Simulation summary

crystal; symmetry; case; method; vacuum work function [eV]
hexagonal GeRhTi; P63/mmc; (11-20) surface, 8.6 Å film; DFT (PBEsol); 4.53
monoclinic GaIn2Te3; C2/m; (100) surface, 6.4 Å film; DFT (PBEsol); 4.67
tetragonal Cu2FePt; I-4m2; (100) surface, 3.7 Å film; r2SCAN meta-GGA; 4.69
ScHfP2; I41/amd; (110) surface, 7.4 Å film; r2SCAN meta-GGA; 3.96